DFT results

Calculations on the Cuᵢ–Al_Si pair in quartz (SiO₂) [No. 154] (charge +1, spin 1/2, about C1 symmetry, nucleus: O with 2 Si at 1.68 Å and 1 Cu at 1.92 Å, 1.92 Å from the atom with the most spin) with DD-PBE0 on HSE06 geometries yield a ¹⁷O Fermi contact term of -24.8 MHz, an anisotropic ¹⁷O hyperfine coupling constant b (A∥ = a + 2b) of -5.78 MHz, an electric quadrupole interaction constant eQV_zz/h of O-17 of 5.14 MHz and a spin density integrated over the atom's Voronoi cell of 0.026 electrons.

With r2SCAN on HSE06 geometries, we obtain for the V_Al–Ge_Al pair in alpha-Al₂O₃ [No. 167] (charge 0, spin 1, about C1 symmetry, nucleus: O with 4 Al at 1.86 to 2.04 Å, 2.3 Å from the atom with the most spin, mean of 2 alike) (remark: the ground state is unsure; in a test radical the isotropic part was over 25% off the all-electron value) a ¹⁷O Fermi contact term of -17.5 MHz and an anisotropic ¹⁷O hyperfine coupling constant b (A∥ = a + 2b) of -11.7 MHz.

Calculations on interstitial Fe in monoclinic HfO2 [P21/c] (charge 0, spin 1, about C1 symmetry, nucleus: O with 1 Fe at 2.04 Å and 4 Hf at 2.16 to 2.32 Å, 2.04 Å from the atom with the most spin) with DFT-HSE06 yield a ¹⁷O Fermi contact term of -10.6 MHz, an anisotropic ¹⁷O hyperfine coupling constant b (A∥ = a + 2b) of -0.85 MHz, an electric quadrupole interaction constant eQV_zz/h of O-17 of -2.04 MHz, a η of 0.87, a spin density integrated over the atom's Voronoi cell of -0.004 electrons and a s-orbital spin population in the atom's PAW sphere of 0.002 electrons.

Calculations on Al on Zn's site next to a vacancy of Zn in wurtzite ZnO [P63mc] (charge +1, spin 1, about Cs symmetry, nucleus: O with 4 Zn at 1.95 to 1.99 Å, 3.02 Å from the atom with the most spin, mean of 2 alike) with DD-PBE0 on HSE06 geometries yield a ¹⁷O Fermi contact term of -2.12 MHz, an anisotropic ¹⁷O hyperfine coupling constant b (A∥ = a + 2b) of -3.31 MHz, an electric quadrupole interaction constant eQV_zz/h of O-17 of -0.73 MHz and a spin density integrated over the atom's Voronoi cell of 0.036 electrons.